## Sr3CaB8O16 (P1)
DFT (r2SCAN) results
theoretical density: 3.88 g cm⁻³
energy above the convex hull of competing phases: 6 meV per atom
cohesive energy per atom: 6.58 eV/atom

## VRuAs (Pnma)
DFT (PBE) results
maximum local magnetic moment: 1.30 μ_B
saturation magnetization: 0.00 T
Fermi-level spin polarization magnitude: 0.0 %
energy change from FM to the most stable non-FM ordering: -50 meV per magnetic atom